{"formula": "Au3GaO4", "sg": "P-1", "xc": "derived from AFQMC on cohesion (with the RPA's size correction)", "electron correlation contribution to the cohesive energy [eV atom⁻¹]": 2.30}
{"formula": "MnCr2VTe6", "sg": "I41/amd", "xc": "r²SCAN", "E_form [eV atom⁻¹]": -0.47}
{"formula": "Cu3CrTe2S2", "sg": "Cmm2", "xc": "r²SCAN", "magnetization M [μB per atom]": 0.00}
{"formula": "PoTe2", "sg": "P-3m1", "xc": "r2SCAN+D4", "E_form [eV atom⁻¹]": -0.02}
{"formula": "CdFe2Mo2O10", "sg": "P21/c", "xc": "r2SCAN+U", "magnetization M [μB per atom]": 0.00}
{"formula": "HfTi2", "sg": "P6/mmm", "xc": "r²SCAN", "magnetization M [μB per atom]": 0.00}
{"formula": "Pd15P2", "sg": "R-3", "case": "(21-31) facet", "xc": "r²SCAN", "work function [eV]": 4.86}
{"formula": "Ag2ZrGa", "sg": "Pmma", "xc": "r²SCAN", "V/N [Å³/atom]": 18.3}
{"formula": "Be3In2O4", "sg": "Cmm2", "xc": "r²SCAN", "magnetization M [μB per atom]": 0.00}
{"formula": "CaMnZnP2", "sg": "P3m1", "xc": "r²SCAN", "bulk modulus K [GPa]": 69}
{"formula": "VMn3Al2C2", "sg": "P63/mmc", "xc": "r²SCAN", "elastic shear modulus [GPa]": 113, "elastic modulus (E) [GPa]": 270}
{"formula": "Sc3B", "sg": "R-3m", "xc": "r²SCAN", "V/N [Å³/atom]": 19.1}
{"formula": "Cu2Co3O5", "sg": "P-3m1", "xc": "r2SCAN+U", "remark": "the magnetic order is undecided", "magnetization M [μB per atom]": 0.50}
{"formula": "K2Fe2O3", "sg": "P21/c", "xc": "r2SCAN+U", "elastic shear modulus [GPa]": 23, "elastic modulus (E) [GPa]": 61}
{"formula": "MgMn2NiAs2", "sg": "P-4m2", "xc": "r²SCAN", "largest atomic magnetic moment [μ_B]": 3.90, "saturation magnetization [T]": 0.00, "absolute value of the spin polarization at EF [%]": 38, "magnetic energy difference ΔE = E_other − EFM (lowest-energy other order) [meV per magnetic atom]": -296}
{"formula": "BeBP3", "sg": "I41md", "xc": "r²SCAN", "density ρ [g/cc]": 2.69, "energy above the convex hull of competing phases [meV/atom]": 136, "cohesive energy [eV atom⁻¹]": 4.33}
{"formula": "AuSn2SiAs3", "sg": "Cm", "xc": "r2SCAN+rVV10", "V/N [Å³/atom]": 24.8}
{"formula": "SmAgUO5", "sg": "R3m", "xc": "r²SCAN", "density ρ [g/cc]": 7.61, "energy above the convex hull of competing phases [meV/atom]": 70}
{"formula": "Ca2Fe3RhAs4", "sg": "P42/mcm", "xc": "PBEsol", "E_form [eV atom⁻¹]": -0.64}
{"formula": "Ni2Pd3Cu2Au", "sg": "P4mm", "xc": "r²SCAN", "V/N [Å³/atom]": 13.3}
{"formula": "AgHgGa3Sb4", "sg": "P-43m", "case": "start: HSE06", "xc": "G0W0 from HSE06 with spin-orbit coupling", "class margin from G₀W₀ quasiparticle energies [eV]": 0.74, "signed inversion gap at the G0W0 level (negative when bands are inverted) [eV]": -1.27, "persistent inversion energy in the single-shot GW approximation [eV]": -0.74}
{"formula": "Na3Co4Sn13", "sg": "Pm-3n", "case": "double counting: fixed, bands: pbesol, kelvin: 600", "xc": "PBEsol+DMFT at 600 K with a fixed double counting", "relative DMFT spectral weight of the magnetic ions at the poorer gap edge (taken as 0 for no gap or a gap set by a wide band) [%]": 0.00}
{"formula": "iron phosphate", "sg": "I41/amd", "xc": "r2SCAN+U", "elastic shear modulus [GPa]": 81, "elastic modulus (E) [GPa]": 211}
{"formula": "ordered GaSb0.5P0.5", "sg": "I-42d", "xc": "DD-RSH-CAM with spin-orbit coupling", "calculated Eg^dir − Eg (DD-RSH-CAM) [eV]": 0.06}